DFT results

When W diffusion in bulk fcc Ir is calculated with DFT (PBEsol) (remark: the same calculation in r2SCAN missed its lab check), the energy of the substitutional W above the most stable state of W there is 0.00 eV and the energy of the pair of substitutional W and a vacancy on Ir sites above the most stable state of W there is 1.82 eV. We ran rev-vdW-DF2 on W diffusion in bulk Ru (remark: the same calculation in r2SCAN missed its lab check) and found that its energy of the substitutional W above the most stable state of W there is 0.00 eV and its energy of the pair of substitutional W and a vacancy on Ru sites above the most stable state of W there is 2.88 eV.